Calculated properties

Compound & Functional & Distance to the nearest Ru atom (at its lowest site) [Å] & Height above the clean surface's outermost atom (at its lowest site) [Å] & Bader charge (at its lowest site) [e] & Magnitude of its Hirshfeld spin moment (at its lowest site) [μB] & Energy in the hcp hollow less that in the fcc hollow [eV] \\
\hline
Mo_1 on Ru(0001) & r2SCAN+rVV10 & 2.33 & 1.72 & 0.51 & 0.00 & -0.511 \\